First-principles data

* orthorhombic AuAg2La2 in Amm2: r2SCAN spectral reflectance R(λ) at 450 nm 41 %, spectral reflectance R(λ) at 550 nm 54 %, spectral reflectance R(λ) at 633 nm 63 %, spectral reflectance R(λ) at 650 nm 66 %
* monoclinic Al4La3Si2 in C2/m: r2SCAN spectral reflectance R(λ) at 450 nm 44 %, spectral reflectance R(λ) at 550 nm 46 %, spectral reflectance R(λ) at 633 nm 52 %, spectral reflectance R(λ) at 650 nm 54 %